Computed values

When C11b WSi₂(110) surface is calculated with DFT-r2SCAN, the work function is 4.22 eV. As measured, WSi2 (I4/mmm) has a work function of 4.7 eV (300 K).
When PtPbBi(110) surface in F4̄3m, No. 216 is calculated with r²SCAN+rVV10, the work function is 4.22 eV.
When Ni₂GaSn₂(0001) surface in P3̄m1, No. 164 (no spin) is calculated with DFT-r2SCAN, the work function is 4.64 eV.
We ran r²SCAN+rVV10 on full-Heusler YPd₂Pb(111) surface and found that its work function is 4.42 eV.
When the (010) surface of ZrSb in Cmcm is calculated with DFT-r2SCAN, the work function is 4.50 eV.
We ran r²SCAN+rVV10 on B2 RuSi(100) surface and found that its work function is 4.72 eV.
When the (105) surface of La5P4Se in Immm is calculated with r²SCAN+rVV10, the work function is 3.03 eV.
We ran DFT-r2SCAN on the (111) surface of MgIrPt2 in P4/mmm and found that its work function is 4.74 eV.
We ran DFT-r2SCAN on Co2Si-type Ni₂Ge(201) surface (no spin) and found that its work function is 4.80 eV.
We ran DFT-r2SCAN on the (11-1) surface of Lu5Ir2 in C2/c and found that its work function is 3.21 eV.
We ran DFT-PBE on the (11-20) surface of LiBaIr in P63/mmc and found that its work function is 2.36 eV.
We ran DFT-PBE on NiAs-type IrSb(101̄0) surface and found that its work function is 4.68 eV.